Simulation summary

| crystal | case | method | remark | result |
|---|---|---|---|---|
| O-terminated TiN(111) (1 ML of O on the sites of the next N layer, with H on one third of the O atoms) | N atom (in C11H24HfN3, which has no bond to the surface; bonded to H, 2 C and Hf; donating 2 H bonds to O) of reacted HfCp(NMe2)3 (turned into C11H24HfN3 (with H from the slab, with no bond to the surface)), coverage 0.62 per nm² | r2SCAN+rVV10 | an idealized termination; other products may be lower | bond length N-H 1.03 Å; bond length N-C 1.49 Å; bond length N-Hf 2.28 Å; shortest hydrogen-bond length from H to its acceptor (donated to O) 2.16 Å; height above the adsorbate-free surface's top heavy atom 2.4 Å |
| Ir(111) slab with a p(2×2) array of O adatoms in threefold fcc positions (¼ monolayer) | N atom (bonded to H, and to 3 Ir of the surface) of intact adsorbed NH, coverage 0.98 per nm² | r2SCAN+rVV10 | - | bond length N-H 1.02 Å; shortest bond length N-Ir (to the surface) 1.99 Å; longest bond length N-Ir (to the surface) 2.01 Å; height above the adsorbate-free surface's top heavy atom 0.1 Å |
| clean Si(111)-(2×2) adatom–rest-atom surface | N atom (bonded to 2 H and C) of intact adsorbed aniline, coverage 0.65 per nm² | r2SCAN+rVV10 | the real surface's full reconstruction is left out | bond length N-H 1.01 Å; bond length N-C 1.38 Å; height above the adsorbate-free surface's top heavy atom 2.3 Å |
| uncovered (100) face of copper | N atom (bonded to 3 H, and to Cu of the surface) of intact adsorbed NH3, coverage 0.99 per nm² | r2SCAN+rVV10 | - | bond length N-H 1.02 Å; bond length N-Cu (to the surface) 2.07 Å; height above the adsorbate-free surface's top heavy atom 2.2 Å |
| bare β-Si3N4 (0001) surface | surface N atom (bonded to H and 2 Si; 0.3 Å below the adsorbate-free surface's top heavy atom) beside reacted hexafluoroacetylacetone (enol) (split into C5HF6O2 (on N and Si) and H (on N)), coverage 0.67 per nm² | r2SCAN+rVV10 | the surface is metastable, as it has a lower form; other products may be lower | bond length N-H 1.01 Å; shortest bond length N-Si 1.69 Å; longest bond length N-Si 1.70 Å |
| fluorinated monoclinic HfO2(-111), with 18.3 F per nm² | N atom (bonded to 3 H, and to Hf of the surface; donating an H bond to F) of intact adsorbed NH3, coverage 0.76 per nm² | r2SCAN+rVV10 | the surface is metastable, as it has a lower form; a bond of the surface opens | bond length N-H 1.02 Å; bond length N-Hf (to the surface) 2.36 Å; hydrogen-bond length from H to its acceptor (donated to F) 1.90 Å; height above the adsorbate-free surface's top heavy atom 0.2 Å |